DFT results

With DD-PBE0 on HSE06 geometries, we obtain for Ga replacing Si (GaSi) in 3C-carborundum (3C polytype, charge 0, spin 1/2, about C3v symmetry) a net unpaired spin on all carbon atoms combined of 0.91 electrons, a net unpaired spin on all gallium atoms combined of 0.04 electrons and a net unpaired spin on all silicon atoms combined of 0.05 electrons.